DFT results

We ran r2SCAN on GaCoSc2 [Fm-3m, No. 225] (species: CH4 H2) and found that its energy released on CH4 uptake is 3.61 eV per molecule, its relative mass taken up as CH4 in the first step is 1.5 %, its energy released on H2 uptake is 1.77 eV per molecule and its relative mass taken up as H2 in the first step is 0.61 %.